Computed values

Formula & Symmetry & Method & Spin-fluctuation contribution μs to the electron-electron repulsion \\
\hline
Ti3Ge & I-4 & DFT (LDA) & 0.49 \\
La3Ir2 & R-3 & DFT (LDA) & 0.28 \\
cubic MoSc & Pm3̄m & DFT (LDA) & 0.88 \\